DFT results

self-standing CeO2(110) film of 8 cationic layers derived from the bulk Fm-3m fluorite structure, adsorbate density 2 HCl/42 Å² on each face by r2SCAN+rVV10 (remark: not checked against measurements; sensitive to the arrangement of H) => mean bond length of Cl bound to 1 cation (at the face with the higher vacuum level) 2.67 Å, mean Bader charge of Cl bound to 1 cation (at the face with the higher vacuum level) -0.66 e, mean M–(μ_3-Cl) bond distance on the face with the higher vacuum energy level 2.92 Å, avg. Cl Bader charge (bound to 3 cations, higher-E_vac face) -0.67 e, mean M–(μ_3-O) bond distance on the face with the higher vacuum energy level 2.25 Å, avg. O Bader charge (bound to 3 cations, higher-E_vac face) -1.13 e